First-principles data

DFT-HSE06 predicts that B1 PbS has a calculated E<sub>g</sub> of 0.9 eV. Experimentally, it has a band gap of 0.41 eV (cubic, 298 K).

G0W0 with spin-orbit coupling gives Cs2Cd3Te4 in Ibam a calculated E<sub>g</sub> of 2.8 eV. Measurements on it find a band gap of 2.45 eV (direct).

r²SCAN0 gives Sc8OsSi7O28 in Cm a calculated E<sub>g</sub> of 3.8 eV.

DFT-r2SCAN gives Bi<sub>2</sub>NiO<sub>6</sub> in P4<sub>2</sub>/mnm, No. 136 a calculated E<sub>g</sub> of 0.0 eV.

DFT-HSE06 predicts that KNbN<sub>2</sub> in Pbca, No. 61 has a calculated E<sub>g</sub> of 3.2 eV.

DFT-HSE06 predicts that La<sub>3</sub>GaSe<sub>2</sub> in Fddd, No. 70 has a calculated E<sub>g</sub> of 0.0 eV.

DFT-HSE06 predicts that ZnInGaO<sub>4</sub> in R3m, No. 160 has a calculated E<sub>g</sub> of 3.0 eV. Experimentally, ZnInGaO4 (phase not stated) has a band gap of 3.4 eV.

r²SCAN+rVV10 gives rock-salt LaP in Fm-3m a calculated E<sub>g</sub> of 0.0 eV.

DFT-HSE06 gives CsAuSiS<sub>3</sub> in C2/m, No. 12 a calculated E<sub>g</sub> of 2.9 eV.

DFT-HSE06 gives CaAgSeF in P4/nmm a calculated E<sub>g</sub> of 2.1 eV.

DFT-HSE06 predicts that pseudobrookite-type MgTi<sub>2</sub>O<sub>5</sub> has a calculated E<sub>g</sub> of 4.5 eV. In experiments on it, the band gap is 3.4 eV (pseudobrookite).

HSE06+D3 gives NaYHgS<sub>3</sub> in Cmcm, No. 63 a calculated E<sub>g</sub> of 2.5 eV.

DFT-HSE06 predicts that HoCrO<sub>4</sub>Cl in C2/m, No. 12 (remark: 4f levels left out) has a calculated E<sub>g</sub> of 2.4 eV.

DFT-HSE06 gives La<sub>2</sub>MgSnO<sub>6</sub> in P2<sub>1</sub>/c, No. 14 a calculated E<sub>g</sub> of 5.9 eV.

DFT-HSE06 gives CaAg<sub>2</sub>O<sub>4</sub> in I4<sub>1</sub>/a, No. 88 a calculated E<sub>g</sub> of 2.5 eV.

r²SCANh predicts that Bi<sub>3</sub>Nb<sub>12</sub>SbO<sub>36</sub> in Cm, No. 8 has a calculated E<sub>g</sub> of 3.2 eV.